DFT results

formula, symmetry, case, theory, remark, overall reaction energy per atom removed [eV]
MgCl2 bulk phase, R-3m, etch reaction MgCl2(s) + CF3COOH(g) → MgCl(CF3COO)(g) + HCl(g), r2SCAN+rVV10, -, 2.47
LaF3 bulk phase, P-3c1, etch reaction LaF3(s) + 2 Hacac(g) → LaF(acac)2(g) + 2 HF(g), rev-vdW-DF2//r2SCAN+rVV10, only r2SCAN+rVV10 has a lab check's verdict, 3.45
"fluorinated (010)-oriented beta-phase Ga2O3, fluorine areal density 11.6×10¹⁴ cm⁻²", -, "reaction Ga* + 3 F* + SiI4(g) → Ga vacancy + GaF2I(g) + SiFI3(g) at a top Ga atom (originally bonded to 3 F and 2 O), surface unit cell of 1.37 nm²", rev-vdW-DF2//r2SCAN+rVV10, "r2SCAN+rVV10 missed its lab check on which materials etch; the surface is metastable, as it has a lower form", 2.85
bare α-Al2O3(0001), -, "reaction Al* + 3 CH3COOH(g) → Al vacancy holding 3 H + Al(CH3COO)3(g) at a top Al atom (originally bonded to 3 O), 1.37 nm² cell", r2SCAN+rVV10, this method missed its lab check on which materials etch, -2.46